crystal	functional	remark	result
pseudomorphic Mo/ML-WSe2, where ML denotes a single layer of WSe2	r²SCAN+rVV10	this method missed its lab check on wetting	energy cost per film atom of growing monolayer 1 from strain-free bulk metal (negative when wetting is favoured) 3.76 eV; formation energy per atom of monolayer 2 relative to the unstrained bulk metal -0.77 eV; formation energy per atom of monolayer 3 relative to the unstrained bulk metal 1.31 eV; γ(1 ML/substrate) − γ(bare substrate), with μ_metal = E_bulk 6.38 J m-2; mean adatom binding energy in the first ML, gas-phase atom reference (positive = bound) 2.23 eV
pseudomorphic Au on Pd(111)	RPBE	the same calculation in r2SCAN+rVV10 missed its lab check on wetting; the program warned about an electronic state; the slab's magnetism may be an artefact	energy cost per film atom of growing monolayer 1 from strain-free bulk metal (negative when wetting is favoured) -0.32 eV; formation energy per atom of monolayer 2 relative to the unstrained bulk metal -0.02 eV; formation energy per atom of monolayer 3 relative to the unstrained bulk metal 0.06 eV; γ(1 ML/substrate) − γ(bare substrate), with μ_metal = E_bulk -0.74 J m-2; mean adatom binding energy in the first ML, gas-phase atom reference (positive = bound) 2.77 eV; energy of the substrate-capped first monolayer relative to the uncapped overlayer, per film atom 0.23 eV
pseudomorphic Re/W(110)	rev-vdW-DF2	the same calculation in r2SCAN+rVV10 missed its lab check on wetting	energy cost per film atom of growing monolayer 1 from strain-free bulk metal (negative when wetting is favoured) 0.04 eV; formation energy per atom of monolayer 2 relative to the unstrained bulk metal 0.21 eV; formation energy per atom of monolayer 3 relative to the unstrained bulk metal 0.22 eV; γ(1 ML/substrate) − γ(bare substrate), with μ_metal = E_bulk 0.09 J m-2; mean adatom binding energy in the first ML, gas-phase atom reference (positive = bound) 8.04 eV; energy of the substrate-capped first monolayer relative to the uncapped overlayer, per film atom 0.26 eV
pseudomorphic Ir/Nb(110)	rev-vdW-DF2	the same calculation in r2SCAN+rVV10 missed its lab check on wetting	energy cost per film atom of growing monolayer 1 from strain-free bulk metal (negative when wetting is favoured) -0.28 eV; formation energy per atom of monolayer 2 relative to the unstrained bulk metal 0.72 eV; formation energy per atom of monolayer 3 relative to the unstrained bulk metal 0.33 eV; γ(1 ML/substrate) − γ(bare substrate), with μ_metal = E_bulk -0.59 J m-2; mean adatom binding energy in the first ML, gas-phase atom reference (positive = bound) 7.99 eV; energy of the substrate-capped first monolayer relative to the uncapped overlayer, per film atom -0.05 eV
pseudomorphic Os/Au(110)	rev-vdW-DF2	the same calculation in r2SCAN+rVV10 missed its lab check on wetting; includes a change of the substrate itself	energy cost per film atom of growing monolayer 1 from strain-free bulk metal (negative when wetting is favoured) 3.08 eV; formation energy per atom of monolayer 2 relative to the unstrained bulk metal -0.01 eV; γ(1 ML/substrate) − γ(bare substrate), with μ_metal = E_bulk 4.09 J m-2; mean adatom binding energy in the first ML, gas-phase atom reference (positive = bound) 5.63 eV; energy of the substrate-capped first monolayer relative to the uncapped overlayer, per film atom -0.66 eV
pseudomorphic Zn/Pd(110)	RPBE	the same calculation in r2SCAN+rVV10 missed its lab check on wetting; the program warned about an electronic state; the slab's magnetism may be an artefact	energy cost per film atom of growing monolayer 1 from strain-free bulk metal (negative when wetting is favoured) -1.32 eV; formation energy per atom of monolayer 3 relative to the unstrained bulk metal -0.15 eV; γ(1 ML/substrate) − γ(bare substrate), with μ_metal = E_bulk -1.89 J m-2; mean adatom binding energy in the first ML, gas-phase atom reference (positive = bound) 2.06 eV; energy of the substrate-capped first monolayer relative to the uncapped overlayer, per film atom 0.05 eV
pseudomorphic Os on clean TiC(100)	PBEsol	the same calculation in r2SCAN+rVV10 missed its lab check on wetting	energy cost per film atom of growing monolayer 1 from strain-free bulk metal (negative when wetting is favoured) 1.83 eV; formation energy per atom of monolayer 2 relative to the unstrained bulk metal -0.14 eV; formation energy per atom of monolayer 3 relative to the unstrained bulk metal 1.09 eV; γ(1 ML/substrate) − γ(bare substrate), with μ_metal = E_bulk 3.15 J m-2; mean adatom binding energy in the first ML, gas-phase atom reference (positive = bound) 7.63 eV
pseudomorphic Pt/Ta(110)	r²SCAN+rVV10	this method missed its lab check on wetting	energy cost per film atom of growing monolayer 1 from strain-free bulk metal (negative when wetting is favoured) -1.32 eV; formation energy per atom of monolayer 2 relative to the unstrained bulk metal 0.40 eV; formation energy per atom of monolayer 3 relative to the unstrained bulk metal 0.24 eV; γ(1 ML/substrate) − γ(bare substrate), with μ_metal = E_bulk -2.75 J m-2; mean adatom binding energy in the first ML, gas-phase atom reference (positive = bound) 7.43 eV; energy of the substrate-capped first monolayer relative to the uncapped overlayer, per film atom 0.66 eV